DFT results

Crystal; Space group; System; Theory; Result
SnIrSe4; C2/m; biaxially strained by +1.6% in the (100) plane, cell otherwise fixed; HSE06+D3(BJ); computed band gap 0.00 eV
Zr3SSeTe4; P3m1; +2% biaxial strain in the (0001) plane, other dimensions held; DFT (r2SCAN); density of states within about 0.2 eV of the Fermi level 0.115 states/eV per atom